Computed values

rev-vdW-DF2//r2SCAN+rVV10 run on H-terminated 4H-SiC(0001) (one H per surface Si atom), reaction Si-H* + MoOCl4 → Si-MoOCl3* + HCl, 0.98 nm² cell (remark: r2SCAN+rVV10 missed its lab check on barriers; a lower path may exist; a spin crossing wasn't calculated; on the hexagonally stacked one of this polytype's two terraces) finished: ΔE_TS (vs. separated reactants) = 2.11 eV